Simulation summary

With GGA-PBE, we obtain for zinc-blende ZnS in F-43m (+1% biaxial strain in the (111) plane) a computed VBM–CBM gap of 2.12 eV. Experiment gives unstrained ZnS (sphalerite, F-43m) a band gap of 3.6 eV (at Γ).
With MACE-MPA-0 (machine-learned potential), we obtain for cubic SnZrPb2O6 in Fm-3m a heat of formation of -2.04 eV per atom.